r²SCAN run on tetragonal Li4Fe3CoAs4 (space group No. 111) finished: volume = 16.4 Å³ per atom
r²SCAN run on monoclinic LiMnMoO4F (space group No. 9) finished: volume = 13.6 Å³ per atom
r2SCAN+rVV10 run on MgRu2Se5 (space group Pca21) finished: volume = 18.9 Å³ per atom
r²SCAN run on HfFeNi4 (space group F-43m) finished: volume = 12.4 Å³ per atom
r²SCAN run on monoclinic ordered AlTa0.25Nb0.75O4 (space group No. 3) finished: volume = 10.0 Å³ per atom
r²SCAN run on cubic FePd6Ag (space group No. 225) finished: volume = 14.9 Å³ per atom
r2SCAN+rVV10 run on monoclinic HgZn2Te3 (space group No. 9) finished: volume = 30.1 Å³ per atom
r²SCAN run on monoclinic Tl2MoO6 (space group No. 14) finished: volume = 13.0 Å³ per atom